Computed values

At the sX-LDA level, CdNiC$_2$O$_6$ (R$\bar{3}$) ((0001) plane strained biaxially by +2%, remaining dimensions unchanged) shows a magnetic moment of 0.20 μB per atom.
At the PBEsol+U level, gadolinium disilicate (C2/m) shows a magnetic moment of 1.27 μB per atom.
According to AM05, Ni3Ag (Pmm2) has a magnetic moment of 0.36 μB per atom.
According to MGGAC, orthorhombic copper metagermanate ((001) in-plane biaxial strain of -1%) (remark: not the ground state) has a magnetic moment of 0.20 μB per atom.